When Sr$_{3}$SnS$_{4}$ (R3m) is calculated with HSE06, the calculated electronic band gap is 1.61 eV.
We ran r2SCAN on LiMgIrSn (F-43m) and found that its volumetric mass density is 8.78 g/cm³, its E$_{compound}$ − E$_{competing}$ phases is -47 meV/atom, its cohesive energy is 3.91 eV atom⁻¹ and its N(E$_{F}$) is 0.40 per eV per atom.
We ran r2SCAN+rVV10 on LaCdAsI$_{2}$ (R3m) and found that its mean conduction-band effective mass parallel to the layers is 1.11 m₀.
When Na$_{2}$PdO$_{3}$ (C2/m) is calculated with HSE06, the calculated electronic band gap is 2.75 eV.
We ran r2SCAN on Ti$_{2}$TaCuCd (I4mm) and found that its ΔE$_{f}$ is -0.03 eV atom⁻¹.
When LuNi$_{2}$Ge$_{2}$ (I4/mmm) is calculated with r2SCAN, the width of the hyperbolic energy window is 0.00 eV, the chroma is 4, the L* is 69, the CIELAB red–green component is 4, the b* color value (+ yellow, − blue) is -1 and the minimum ħω_p over polarizations is 4.55 eV.
We ran r2SCAN on L12 MnPt$_{3}$ and found that its largest atomic magnetic moment is 4.06 μ_B, its magnetization is 0.89 T, its Fermi-level spin polarization magnitude is 22 % and its energy change from FM to the most stable non-FM ordering is 29 meV per magnetic atom. In experiments on it, the ordered moment is 3.72 μB (for Mn, Mn site, incompletely ordered alloy, polarized neutron diffraction) and the saturation magnetisation is 0.804 T (Cu3Au (L1_2) type, 80 K).
We ran r2SCAN+rVV10 on GaNHF (P3m1) and found that its ΔE$_{f}$ is -1.39 eV atom⁻¹.
When CsRbWO$_{4}$ (P-3m1) is calculated with r2SCAN, the volumetric mass density is 4.72 g/cm³, the E$_{compound}$ − E$_{competing}$ phases is 35 meV/atom and the cohesive energy is 5.30 eV atom⁻¹.
We ran r2SCAN+rVV10 on CsSnBrCl$_{2}$ (P2$_{1}$/c) and found that its volumetric mass density is 3.86 g/cm³, its E$_{compound}$ − E$_{competing}$ phases is 2 meV/atom and its cohesive energy is 3.27 eV atom⁻¹.
When MgAuIn (P42/mmc) is calculated with r2SCAN, from the optical spectrum, the ħω_p (Drude) is 7.09 eV.
When PtO$_{2}$ (C2/m) (temperature: 300) is calculated with Boltzmann equation in r2SCAN, the κ$_{l}$,avg at T = 300 K (r²SCAN) is 100.2 W/m·K.
When Sc$_{2}$Fe$_{3}$Si$_{5}$ (P4/mnc) is calculated with r2SCAN, the ΔE$_{f}$ is -0.55 eV atom⁻¹.
We ran r2SCAN on SrLaCuS$_{3}$ (Pnma) and found that its electron band mass is 0.99 m₀.
When Th3In5 (Cmcm) is calculated with r2SCAN, the √⟨v_F²⟩ is 3.67 10⁵ m/s.
When 12R-Cs$_{2}$NaAlF$_{6}$ is calculated with r2SCAN, the ε$_{s}$ is 6.1.
When Hg3SiS2F6 (P-3m1) is calculated with r2SCAN+rVV10, the ΔE$_{f}$ is -1.99 eV atom⁻¹.
When SrNiH$_{3}$ (Pm-3m) is calculated with r2SCAN, the volume per atom is 9.8 A^3/atom.
When PbHg$_{2}$I$_{3}$Cl$_{3}$ (R3) is calculated with HSE06, the calculated E$_{g}$^dir is 1.50 eV.
When HfZrCl$_{6}$ (P-31m) is calculated with r2SCAN+D4, the calculated E$_{g}$^dir is 0.22 eV.
When spinel CdSc$_{2}$Se$_{4}$ is calculated with HSE06, the calculated electronic band gap is 1.37 eV.
We ran DD-r2SCANH with spin-orbit coupling on Cs$_{2}$BeSiS$_{4}$ (C2) and found that its bandgap difference (lowest direct − fundamental, DD-r2SCANH) is 0.23 eV.
When RhI2Cl (Cmc21) is calculated with r2SCAN+rVV10, the electron DOS mass is 1.71 m₀, the lightest principal electron mass is 1.26 m₀, the m*$_{e}$ along the heaviest axis is 3.10 m₀, the energy separation to the next conduction band at the CBM is 0.28 eV, the valence-band DOS effective mass is 3.45 m₀ and the hole effective mass in the lightest direction is 2.14 m₀.
We ran Boltzmann equation in r2SCAN on CsRbHfCl$_{6}$ (P3m1) (temperature: 300) and found that its mean relative phonon linewidth at 300 K (BTE, r2SCAN) is 11.0 %.